When Mo3 Ta1 (space group No. 123) (spin-orbit: if heavy) is calculated with the Boltzmann equation for a metal (r2SCAN, scaled by Ziman's formula, with PBEsol's spin-orbit correction), the phonon-limited resistivity at 77 K from the Ziman formula (r2SCAN, including any spin-orbit correction) is 0.54 μΩ-cm.

When Cu3Au-type PtCu3 (spin-orbit: if heavy) is calculated with the Boltzmann equation for a metal (r2SCAN, scaled by Ziman's formula, with PBEsol's spin-orbit correction), the phonon-limited resistivity at 77 K from the Ziman formula (r2SCAN, including any spin-orbit correction) is 0.68 μΩ-cm.

When In2AsTe (space group R-3m) (spin-orbit: if heavy) is calculated with the Boltzmann equation for a metal (r2SCAN, scaled by Ziman's formula, with PBEsol's spin-orbit correction), the phonon-limited resistivity at 77 K from the Ziman formula (r2SCAN, including any spin-orbit correction) is 2.34 μΩ-cm.

When As2 Lu3 Se1 (space group No. 139) (spin-orbit: if heavy) is calculated with the Boltzmann equation for a metal (r2SCAN, scaled by Ziman's formula, with PBEsol's spin-orbit correction), the phonon-limited resistivity at 77 K from the Ziman formula (r2SCAN, including any spin-orbit correction) is 3.04 μΩ-cm.

We ran the Boltzmann equation for a metal (r2SCAN, scaled by Ziman's formula, with PBEsol's spin-orbit correction) on Ge1 Sc1 Te1 Zr1 (space group No. 160) (spin-orbit: if heavy) and found that its phonon-limited resistivity at 77 K from the Ziman formula (r2SCAN, including any spin-orbit correction) is 5.27 μΩ-cm.

We ran the Boltzmann equation for a metal (r2SCAN, scaled by Ziman's formula, with PBEsol's spin-orbit correction) on Os3 Ru1 Ti4 (space group No. 166) and found that its phonon-limited resistivity at 77 K from the Ziman formula (r2SCAN, including any spin-orbit correction) is 0.59 μΩ-cm.

When K5Na2Ca2Te3 (space group P-3m1) (spin-orbit: if heavy) is calculated with the Boltzmann equation for a metal (r2SCAN, scaled by Ziman's formula, with PBEsol's spin-orbit correction), the phonon-limited resistivity at 77 K from the Ziman formula (r2SCAN, including any spin-orbit correction) is 2.94 μΩ-cm.

We ran the Boltzmann equation for a metal (r2SCAN, scaled by Ziman's formula, with PBEsol's spin-orbit correction) on Lu4Bi3Te (space group Pm-3m) (spin-orbit: if heavy) and found that its phonon-limited resistivity at 77 K from the Ziman formula (r2SCAN, including any spin-orbit correction) is 6.05 μΩ-cm.

When Au4 Pd2 Sc3 (space group No. 139) (spin-orbit: if heavy) is calculated with the Boltzmann equation for a metal (r2SCAN, scaled by Ziman's formula, with PBEsol's spin-orbit correction), the phonon-limited resistivity at 77 K from the Ziman formula (r2SCAN, including any spin-orbit correction) is 3.17 μΩ-cm.

When ordered W0.5Mo0.5 (space group No. 65) is calculated with the Boltzmann equation for a metal (r2SCAN, scaled by Ziman's formula, with PBEsol's spin-orbit correction), the phonon-limited resistivity at 77 K from the Ziman formula (r2SCAN, including any spin-orbit correction) is 0.65 μΩ-cm.

We ran the Boltzmann equation for a metal (r2SCAN, scaled by Ziman's formula, with PBEsol's spin-orbit correction) on Cu2ZnGaTe4 (space group I-42m) (spin-orbit: if heavy) and found that its phonon-limited resistivity at 77 K from the Ziman formula (r2SCAN, including any spin-orbit correction) is 7.29 μΩ-cm.

When Ni1 Pd2 Sn4 (space group No. 166) is calculated with the Boltzmann equation for a metal (r2SCAN, scaled by Ziman's formula, with PBEsol's spin-orbit correction), the phonon-limited resistivity at 77 K from the Ziman formula (r2SCAN, including any spin-orbit correction) is 1.97 μΩ-cm.

When Pt3 Se3 Te1 (space group No. 160) (spin-orbit: if heavy) is calculated with the Boltzmann equation for a metal (r2SCAN, scaled by Ziman's formula, with PBEsol's spin-orbit correction), the phonon-limited resistivity at 77 K from the Ziman formula (r2SCAN, including any spin-orbit correction) is 5.12 μΩ-cm.

When hafnium silicon telluride (space group No. 139) (spin-orbit: if heavy) is calculated with the Boltzmann equation for a metal (r2SCAN, scaled by Ziman's formula, with PBEsol's spin-orbit correction), the phonon-limited resistivity at 77 K from the Ziman formula (r2SCAN, including any spin-orbit correction) is 3.50 μΩ-cm.

We ran the Boltzmann equation for a metal (r2SCAN, scaled by Ziman's formula, with PBEsol's spin-orbit correction) on LiAu2 (space group R-3m) (spin-orbit: if heavy) and found that its phonon-limited resistivity at 77 K from the Ziman formula (r2SCAN, including any spin-orbit correction) is 1.25 μΩ-cm.

We ran the Boltzmann equation for a metal (r2SCAN, scaled by Ziman's formula, with PBEsol's spin-orbit correction) on B3 Be1 Hf2 (space group No. 69) and found that its phonon-limited resistivity at 77 K from the Ziman formula (r2SCAN, including any spin-orbit correction) is 1.06 μΩ-cm.